Crystal, Space group, Functional, Result
Ca1 In2 La2, P4/mbm, r²SCAN, La 5d orbital occupancy per atom 2.1; occupied La 5d band center relative to the Fermi level -1.17 eV; La 4f orbital occupancy per atom 0.1; occupied La 4f band center relative to the Fermi level -0.63 eV; In 5s orbital occupancy per atom 1.2; occupied In 5s band center relative to the Fermi level -5.07 eV
Ce1 Cl8 Li2 Pb1, P-1, r2SCAN+rVV10, Cl 3p orbital occupancy per atom 5.4; barycentre of the filled part of the Cl 3p band referenced to the valence band edge E_v -1.73 eV
Bi2 Cu1 Sc1, P4/nmm, r²SCAN, Bi 6p orbital occupancy per atom 3.6; occupied Bi 6p band center relative to the Fermi level -3.35 eV
B1 La1 Pd4, P6/mmm, r²SCAN, La 5d orbital occupancy per atom 1.9; occupied La 5d band center relative to the Fermi level -3.10 eV; La 4f orbital occupancy per atom 0.2; occupied La 4f band center relative to the Fermi level -2.57 eV; Pd 4d orbital occupancy per atom 9.2; occupied Pd 4d band center relative to the Fermi level -3.42 eV
Al1 Bi1 Ca1 O4, Cmcm, r²SCAN, Bi 6s orbital occupancy per atom 1.7; barycentre of the filled part of the Bi 6s band referenced to the valence band edge E_v -8.81 eV; Bi 6p orbital occupancy per atom 1.4; barycentre of the filled part of the Bi 6p band referenced to the valence band edge E_v -4.07 eV; Al 3p orbital occupancy per atom 0.7; barycentre of the filled part of the Al 3p band referenced to the valence band edge E_v -3.82 eV
Ga1 Ir4 Nb3, P4/mmm, r²SCAN, Ga 4p orbital occupancy per atom 2.3; occupied Ga 4p band center relative to the Fermi level -4.97 eV
Ag1 Cs1 F6 Pt1, P312, r²SCAN, F 2p orbital occupancy per atom 5.6; barycentre of the filled part of the F 2p band referenced to the valence band edge E_v -3.94 eV
H4 N1 O7 P2 Yb1, P21/c, r²SCAN, N 2p orbital occupancy per atom 4.2; barycentre of the filled part of the N 2p band referenced to the valence band edge E_v -7.47 eV; H 1s orbital occupancy per atom 0.4; barycentre of the filled part of the H 1s band referenced to the valence band edge E_v -7.54 eV; Yb 5d orbital occupancy per atom 1.1; barycentre of the filled part of the Yb 5d band referenced to the valence band edge E_v -3.73 eV
BaCuCrSe3, P21/m, r²SCAN, Se 4p orbital occupancy per atom 5.0; barycentre of the filled part of the Se 4p band referenced to the valence band edge E_v -3.44 eV
C4 Cl2 Cs2 N4 Pt1, C2/c, r²SCAN, Cs 5p orbital occupancy per atom 6.0; barycentre of the filled part of the Cs 5p band referenced to the valence band edge E_v -5.62 eV; Pt 5d orbital occupancy per atom 8.1; barycentre of the filled part of the Pt 5d band referenced to the valence band edge E_v -3.87 eV; C 2p orbital occupancy per atom 2.6; barycentre of the filled part of the C 2p band referenced to the valence band edge E_v -2.62 eV
Ca1 Cu2 Ga2, P4/nmm, r²SCAN, Cu 3d orbital occupancy per atom 9.7; occupied Cu 3d band center relative to the Fermi level -3.34 eV; Ga 4s orbital occupancy per atom 1.4; occupied Ga 4s band center relative to the Fermi level -6.34 eV; Ga 4p orbital occupancy per atom 2.7; occupied Ga 4p band center relative to the Fermi level -2.62 eV
Ca1 Pa1 Te4 Tl2, P2/m, r2SCAN+rVV10, Te 5s orbital occupancy per atom 1.7; barycentre of the filled part of the Te 5s band referenced to the valence band edge E_v -11.38 eV; Te 5p orbital occupancy per atom 4.6; barycentre of the filled part of the Te 5p band referenced to the valence band edge E_v -2.86 eV
Ba1 Cs2 O12 Os3, R-3m, r²SCAN, O 2p orbital occupancy per atom 4.8; occupied O 2p band center relative to the Fermi level -4.23 eV
Ag1 Au1 Zn4, F-43m, r²SCAN, Ag 4d orbital occupancy per atom 9.9; occupied Ag 4d band center relative to the Fermi level -5.09 eV; Au 5d orbital occupancy per atom 9.8; occupied Au 5d band center relative to the Fermi level -4.85 eV; Zn 3d orbital occupancy per atom 10; occupied Zn 3d band center relative to the Fermi level -8.14 eV
Ca1 Ga1 Pd2, P63/mmc, r²SCAN, Pd 4d orbital occupancy per atom 9.5; occupied Pd 4d band center relative to the Fermi level -3.17 eV; Ga 4s orbital occupancy per atom 1.4; occupied Ga 4s band center relative to the Fermi level -6.60 eV; Ga 4p orbital occupancy per atom 2.3; occupied Ga 4p band center relative to the Fermi level -3.02 eV
CaCuAsO4, Imma, r²SCAN, O 2p orbital occupancy per atom 5.1; barycentre of the filled part of the O 2p band referenced to the valence band edge E_v -4.43 eV
Ba3BiFe2O8, P-3m1, r2SCAN+U, Fe 3d orbital occupancy per atom 5.8; barycentre of the filled part of the Fe 3d band referenced to the valence band edge E_v -4.77 eV; O 2p orbital occupancy per atom 5.2; barycentre of the filled part of the O 2p band referenced to the valence band edge E_v -2.18 eV
Ba2 Ni1 O4, I4/mmm, r2SCAN+U, Ba 5p orbital occupancy per atom 5.9; occupied Ba 5p band center relative to the Fermi level -10.36 eV; Ni 3d orbital occupancy per atom 8.0; occupied Ni 3d band center relative to the Fermi level -3.55 eV; O 2p orbital occupancy per atom 5.1; occupied O 2p band center relative to the Fermi level -1.75 eV
C1 Co2 Ge1 Y2, Immm, r²SCAN, Y 4d orbital occupancy per atom 2.0; occupied Y 4d band center relative to the Fermi level -2.69 eV; Co 3d orbital occupancy per atom 7.9; occupied Co 3d band center relative to the Fermi level -2.23 eV; Ge 4s orbital occupancy per atom 1.4; occupied Ge 4s band center relative to the Fermi level -9.48 eV
C8H16CuN2O5, Pmmn, r2SCAN+rVV10, N 2p orbital occupancy per atom 3.3; barycentre of the filled part of the N 2p band referenced to the valence band edge E_v -5.33 eV; H 1s orbital occupancy per atom 0.7; barycentre of the filled part of the H 1s band referenced to the valence band edge E_v -5.97 eV; Cu 3d orbital occupancy per atom 9.3; barycentre of the filled part of the Cu 3d band referenced to the valence band edge E_v -1.95 eV
KNa3H4, I4/mmm, r²SCAN, K 3p orbital occupancy per atom 6.0; barycentre of the filled part of the K 3p band referenced to the valence band edge E_v -12.44 eV; H 1s orbital occupancy per atom 1.6; barycentre of the filled part of the H 1s band referenced to the valence band edge E_v -0.74 eV
Sr2NiIn2Sn4, I4/mmm, r²SCAN, Ni 3d orbital occupancy per atom 9.0; occupied Ni 3d band center relative to the Fermi level -1.98 eV; In 5s orbital occupancy per atom 1.4; occupied In 5s band center relative to the Fermi level -5.29 eV; In 5p orbital occupancy per atom 2.1; occupied In 5p band center relative to the Fermi level -3.19 eV
Ni1 Te2 Ti1, Pmna, r2SCAN+rVV10, Ni 3d orbital occupancy per atom 8.9; occupied Ni 3d band center relative to the Fermi level -2.10 eV; Ti 3d orbital occupancy per atom 2.9; occupied Ti 3d band center relative to the Fermi level -2.16 eV; Te 5s orbital occupancy per atom 1.8; occupied Te 5s band center relative to the Fermi level -11.67 eV
Ca2 Cu1 Ga6, P-3m1, r²SCAN, Cu 3d orbital occupancy per atom 9.7; occupied Cu 3d band center relative to the Fermi level -3.34 eV; Ga 4s orbital occupancy per atom 1.2; occupied Ga 4s band center relative to the Fermi level -6.02 eV; Ga 4p orbital occupancy per atom 2.3; occupied Ga 4p band center relative to the Fermi level -3.21 eV
Ga1 La4 Pt1, P21/m, r²SCAN, La 5d orbital occupancy per atom 2.1; occupied La 5d band center relative to the Fermi level -1.52 eV; La 4f orbital occupancy per atom 0.1; occupied La 4f band center relative to the Fermi level -1.48 eV; Pt 5d orbital occupancy per atom 8.8; occupied Pt 5d band center relative to the Fermi level -3.68 eV
Al2 La2 Mg15, R-3m, r²SCAN, La 5d orbital occupancy per atom 3.1; occupied La 5d band center relative to the Fermi level -1.41 eV; La 4f orbital occupancy per atom 0.1; occupied La 4f band center relative to the Fermi level -0.93 eV; Al 3p orbital occupancy per atom 3.2; occupied Al 3p band center relative to the Fermi level -2.54 eV
Ba1 Rh1 Sb2, Cmcm, r2SCAN+rVV10, Sb 5p orbital occupancy per atom 3.7; occupied Sb 5p band center relative to the Fermi level -3.01 eV
YbB12, Fm-3m, r²SCAN, Yb 5d orbital occupancy per atom 1.8; occupied Yb 5d band center relative to the Fermi level -5.49 eV; Yb 4f orbital occupancy per atom 13.5; occupied Yb 4f band center relative to the Fermi level -0.55 eV; B 2p orbital occupancy per atom 2.3; occupied B 2p band center relative to the Fermi level -4.61 eV
Ni4 Pt3, Immm, r²SCAN, Ni 3d orbital occupancy per atom 8.7; occupied Ni 3d band center relative to the Fermi level -2.09 eV; Pt 5d orbital occupancy per atom 9.0; occupied Pt 5d band center relative to the Fermi level -3.80 eV
F6 Rh1 Zn1, P-31c, r²SCAN, Zn 3d orbital occupancy per atom 9.9; barycentre of the filled part of the Zn 3d band referenced to the valence band edge E_v -4.05 eV; Rh 4d orbital occupancy per atom 6.6; barycentre of the filled part of the Rh 4d band referenced to the valence band edge E_v -3.21 eV; F 2p orbital occupancy per atom 5.6; barycentre of the filled part of the F 2p band referenced to the valence band edge E_v -3.83 eV
La4Ir2Ge, I-42d, r²SCAN, Ge 4s orbital occupancy per atom 1.4; occupied Ge 4s band center relative to the Fermi level -7.83 eV; Ge 4p orbital occupancy per atom 3.0; occupied Ge 4p band center relative to the Fermi level -1.51 eV
Eu1 Ga4, I4/mmm, r²SCAN, Ga 4p orbital occupancy per atom 2.1; occupied Ga 4p band center relative to the Fermi level -3.73 eV